{"compound": "Al2MgO6Ti", "space_group": "R3", "system": "Sc_Mg", "method": "r2SCAN with HSE06 band edges", "remark": "further charges may be stable", "ZPL energy for hole capture by the 0 charge state [eV]": 4.04, "Franck-Condon shift dFC for capture of a hole by a center of charge 0 [eV]": 0.91, "mean phonon energy ħω for hole capture at q = 0 [meV]": 82, "HR factor S, lower limit (h⁺ capture, charge state 0)": 11.1, "classical activation energy for non-radiative capture of a hole by the defect with charge 0 [eV]": 2.71, "luminescence band maximum for radiative capture of a hole by the defect with charge 0 [eV]": 3.13}
{"compound": "P2Sr2Zn", "space_group": "Cmc21", "system": "P_Zn", "method": "r2SCAN+rVV10 with HSE06 band edges", "remark": "further charges may be stable", "zero-phonon line (ZPL) for electron capture at q = 0 [eV]": 0.93, "relaxation energy for electron capture in charge state 0 [eV]": 0.40, "mean phonon energy ħω for electron capture at q = 0 [meV]": 25, "lower bound to the Huang-Rhys S factor for electron capture at a centre in charge state 0": 16.1, "classical activation energy for non-radiative electron capture by a centre of charge 0 [eV]": 0.17, "PL peak position for radiative electron capture by the 0 charge state [eV]": 0.53}
{"compound": "Pb2O3 (dilead trioxide)", "space_group": "R-3", "system": "V_O", "method": "r2SCAN+rVV10 with HSE06 band edges", "remark": "further charges may be stable", "zero-phonon line (ZPL) for electron capture at q = +2 [eV]": 1.27, "relaxation energy for electron capture in charge state +2 [eV]": 0.77, "mean phonon energy ħω for electron capture at q = +2 [meV]": 31, "classical activation energy for non-radiative electron capture by a centre of charge +2 [eV]": 0.08}
{"compound": "CaIn2S4 (calcium indium sulfide)", "space_group": "Cccm", "system": "S_In", "method": "r2SCAN with HSE06 band edges", "remark": "further charges may be stable", "zero-phonon line (ZPL) for electron capture at q = 0 [eV]": 1.85, "relaxation energy for electron capture in charge state 0 [eV]": 0.62, "mean phonon energy ħω for electron capture at q = 0 [meV]": 29, "lower bound to the Huang-Rhys S factor for electron capture at a centre in charge state 0": 21.7, "classical activation energy for non-radiative electron capture by a centre of charge 0 [eV]": 0.61, "PL peak position for radiative electron capture by the 0 charge state [eV]": 1.23}
{"compound": "baghdadite (Ca3O9Si2Zr)", "system": "V_Ca, at (0.36, 0.08, 0.39) on a 4e lattice site", "method": "r2SCAN with HSE06 band edges", "zero-phonon line (ZPL) for electron capture at q = -1 [eV]": 4.48, "relaxation energy for electron capture in charge state -1 [eV]": 1.28, "mean phonon energy ħω for electron capture at q = -1 [meV]": 73, "lower bound to the Huang-Rhys S factor for electron capture at a centre in charge state -1": 17.6, "classical activation energy for non-radiative electron capture by a centre of charge -1 [eV]": 2.00, "PL peak position for radiative electron capture by the -1 charge state [eV]": 3.20}
{"compound": "Ga2GeTe", "space_group": "I-42d", "system": "Ge_i", "method": "r2SCAN+rVV10 with HSE06 band edges", "remark": "further charges may be stable", "ZPL energy for hole capture by the -2 charge state [eV]": 0.76, "Franck-Condon shift dFC for capture of a hole by a center of charge -2 [eV]": 0.21, "mean phonon energy ħω for hole capture at q = -2 [meV]": 15, "HR factor S, lower limit (h⁺ capture, charge state -2)": 13.9, "classical activation energy for non-radiative capture of a hole by the defect with charge -2 [eV]": 0.35, "luminescence band maximum for radiative capture of a hole by the defect with charge -2 [eV]": 0.55}
{"compound": "HP2-silicon(IV) sulfide", "system": "Cl_S, at (0.41, 0.14, 0.58) on a 4e lattice site", "method": "r2SCAN with HSE06 band edges", "ZPL energy for hole capture by the 0 charge state [eV]": 2.51, "Franck-Condon shift dFC for capture of a hole by a center of charge 0 [eV]": 1.06, "mean phonon energy ħω for hole capture at q = 0 [meV]": 32, "HR factor S, lower limit (h⁺ capture, charge state 0)": 33.7, "classical activation energy for non-radiative capture of a hole by the defect with charge 0 [eV]": 0.49, "luminescence band maximum for radiative capture of a hole by the defect with charge 0 [eV]": 1.44}
{"compound": "stannite copper magnesium tin sulfide", "system": "vanadium incorporated on the Sn sublattice", "method": "r2SCAN with HSE06 band edges", "zero-phonon line (ZPL) for electron capture at q = +1 [eV]": 0.98, "relaxation energy for electron capture in charge state +1 [eV]": 0.16, "mean phonon energy ħω for electron capture at q = +1 [meV]": 41, "lower bound to the Huang-Rhys S factor for electron capture at a centre in charge state +1": 3.9, "classical activation energy for non-radiative electron capture by a centre of charge +1 [eV]": 1.09, "PL peak position for radiative electron capture by the +1 charge state [eV]": 0.83}